Simulation summary

[r2SCAN + Landauer transport] titanium at the Σ11 [1-10](332) symmetrical tilt grain boundary in body-centered cubic molybdenum, solute in place of Mo, solute density per area 4.3 nm⁻² (remark: this method missed its lab check on pure metals' clean boundaries; the solute hardly binds there; the solute's site lies off the boundary plane; may not be converged): ΔγGB (specific resistance change from the clean GB) = -0.026 fΩ m², area-normalized resistance = 0.888 fΩ m², average probability of electron reflection = 51.7 %, ballistic Landauer conductance per unit area = 0.5819 ×10¹⁵ S/m²
[LAK + Landauer transport] Al at the Σ5(001) twist GB in fcc Rh, solute in place of Rh, solute density per area 2.77 nm⁻² (remark: the same calculation in r2SCAN missed its lab check on pure metals' clean boundaries; may not be converged): ΔγGB (specific resistance change from the clean GB) = 0.115 fΩ m², area-normalized resistance = 0.490 fΩ m², average probability of electron reflection = 54.1 %, ballistic Landauer conductance per unit area = 1.102 ×10¹⁵ S/m²
[PBEsol + Landauer transport] P at the Σ5 (210)[001] symmetric tilt grain boundary in fcc Cu, substituting for Cu, 1.17 solute atoms per nm² (remark: the same calculation in r2SCAN missed its lab check on pure metals' clean boundaries; may not be converged): ΔγGB (specific resistance change from the clean GB) = 0.122 fΩ m², area-normalized resistance = 0.261 fΩ m², average probability of electron reflection = 23.2 %, ballistic Landauer conductance per unit area = 0.8904 ×10¹⁵ S/m²
[LAK + Landauer transport] hcp-Ru (21-31) twin boundary (solute: Mo), solute in place of Ru, solute density per area 3.21 nm⁻² (remark: the same calculation in r2SCAN missed its lab check on pure metals' clean boundaries; may not be converged): ΔγGB (specific resistance change from the clean GB) = 0.070 fΩ m², area-normalized resistance = 0.849 fΩ m², average probability of electron reflection = 56.3 %, ballistic Landauer conductance per unit area = 0.6633 ×10¹⁵ S/m²
[PBEsol + Landauer transport] CsCl-type RuAl Σ3 (112)[1-10] symmetric tilt boundary with Mo replacing Al, solute concentration per unit boundary area: 2.29 nm⁻² (remark: the same calculation in r2SCAN missed its lab check on pure metals' clean boundaries; may not be converged): ΔγGB (specific resistance change from the clean GB) = 0.168 fΩ m², area-normalized resistance = 0.790 fΩ m², average probability of electron reflection = 51.9 %, ballistic Landauer conductance per unit area = 0.6573 ×10¹⁵ S/m²